Simulation summary

PBEsol gives monoclinic GaInAlN₃ (space group #12) a lattice constant a of 15.92 Å, a lattice constant b of 3.045 Å, a lattice constant c of 5.295 Å, a density of 6.955 g/cm³, a mean distance to the nearest neighbour of 2.106 Å and a β of the conventional cell of 109.4 °.

PBEsol gives orthorhombic MnIrB₄ (space group #25) (remark: doubtful: it includes the strain energy of another functional's geometry) a formation energy of -0.30 eV/atom.